Simulation summary

tetragonal SnNi14Mn (P4/mmm); DFT-HSE06 (remark: doubtful: the cells may be in different spin or electronic states, so their differences needn't come from the stated change); maximum local spin moment 3.954 Bohr magnetons
Zn2RuSi, thin film exposing the (10-10) face, ~10 Å thick, indexed on the ordered crystal's axes; BEEF-vdW (remark: doubtful); D(E) averaged from about 0.2 eV below to about 0.2 eV above EF 0.431 states/eV per atom
monoclinic Zn2Ag2TeO6 (C2/m); DFT-HSE06; theoretical minimum vertical band gap 2.327 eV
NbMo2 (I4/mmm), (110) surface, 11.2 Å film; BLYP (remark: doubtful: it includes the strain energy of another functional's geometry); specific surface energy 2.12 J/m²